ordinary-density a-SiO₂ constructed with a bond-switching algorithm, one HF molecule, at one cell's bottleneck, in a ring of 7 Si and 7 O atoms, centred 2.45 Å from the nearest atom of the undisturbed glass, closest contact H to O 1.62 Å
functional: PBE0-D3(BJ) on r2SCAN+rVV10 geometries
remark: not checked against measurements; the glass is a bond-switching model
permeation barrier (highest point on the lowest-barrier path through the glass, relative to the free gas): 0.07 eV
diffusion energy barrier ΔE_diff (top of the easiest pathway through the glass, with the lowest-energy site as zero): 0.46 eV

a-GeO₂, one Ar atom, at one cell's bottleneck, in a ring of 11 Ge and 11 O atoms, centred 1.79 Å from the nearest atom of the undisturbed glass, closest contact Ar to O 2.65 Å
functional: PBE0-D3(BJ) on r2SCAN+rVV10 geometries
remark: not checked against measurements; a learned potential made the glass
permeation barrier (highest point on the lowest-barrier path through the glass, relative to the free gas): 1.66 eV
diffusion energy barrier ΔE_diff (top of the easiest pathway through the glass, with the lowest-energy site as zero): 1.80 eV

a-HfAl₂O₅, one triplet O2 molecule, at one cell's bottleneck, in a ring of 3 Al, 1 Hf and 4 O atoms, centred 1.84 Å from the nearest atom of the undisturbed glass, closest contact O to O 2.11 Å
functional: r2SCAN+rVV10
remark: not checked against measurements; a learned potential made the glass; bonds of the glass change; the search can miss sites where the gas takes an electron or reacts; for the intact gas, which may also react with the glass; the gas is partly an ion, which semilocal DFT favours; some of the gas's spin passes to the glass; another electronic state may be lower; a lower path may be missing
permeation barrier (highest point on the lowest-barrier path through the glass, relative to the free gas): 3.28 eV
diffusion energy barrier ΔE_diff (top of the easiest pathway through the glass, with the lowest-energy site as zero): 2.74 eV
ΔZPE (permeation barrier): 0.05 eV